Simulation summary

At the DFT-r2SCAN level, Bi substituting for Te (site 1 of 2) in Ag₂In₂SeTe₃ [C2] (1/12 substitution) shows a net spin moment of the cell of 1 μB and a largest spin moment on one atom of 0.306 μB.
At the DD-RSH-CAM level, a neutral vacant Ga site (site 3 of 3) in In₃Ga₅N₈ [Cm] (32-site supercell) (remark: doubtful: the moment doesn't fit the electron count, so bands are partly filled on this k-mesh) shows a net spin moment of the cell of 2 μB and a largest spin moment on one atom of 0.613 μB.